Computed values

Q: What does HSEsol give for ordered Cd0.25Zn0.75Te (space group P-43m, cubic)?
A: The high-frequency dielectric constant is 7.43, the minimum optical phonon frequency at q = 0 is 47 cm-1 and the highest optical phonon frequency for q → 0 including the nonanalytic term is 202 cm-1.

Q: What does Boltzmann equation in PET-MAD, on a structure that the potential relaxed and DFT didn't give for Mg3Be2Te2Se3 (space group R3m) (temperature: 300)?
A: The off-diagonal fraction κ_OD/κ_L at 300 K (phonon Boltzmann transport, MLFF) is 0.51 %, the Γ_4ph/Γ_total of heat-carrying modes (300 K, BTE, ML potential) is 12.1 %, the phonon mean free path at 50% cumulative lattice thermal conductivity at 300 K (BTE, machine-learning potential) is 79.9 nm, the MLIP lattice thermal conductivity in the a direction at 300 K from the phonon BTE is 22.11 W m⁻¹ K⁻¹, the κ_ph,b (300 K, MLIP + BTE) is 22.11 W m⁻¹ K⁻¹ and the MLIP-based BTE lattice thermal conductivity along c at 300 K is 11.85 W m⁻¹ K⁻¹.

Q: What does r2SCAN give for the (311) surface of Sr2VMoO6 (space group Fm-3m)?
A: The surface energy per unit area is 1.44 J m⁻².

Task: estimate the r2SCAN result for a (001)-oriented surface of Y2Bi4O8Te (space group P4/mmm, tetragonal) (remark: may be polar).
Answer: surface energy per unit area 0.68 J m⁻²